Calculated properties

Q: What does DFT (PBEsol) give for a vanadium dopant on a Mo site in molybdenum silicide MoSi2 in I4/mmm, no. 139 (remark: not checked against measurements)?
A: The relative formation energy of V (most stable site = 0) under extreme Mo-rich conditions, at which a native defect forms at no energy cost is 1.80 eV, the relative formation energy of V (most stable site = 0) under extreme Si-rich conditions, at which a native defect forms at no energy cost is 0.00 eV and the formation energy above that of the most favorable V site, for chemical potentials at the middle of their allowed range is 0.00 eV.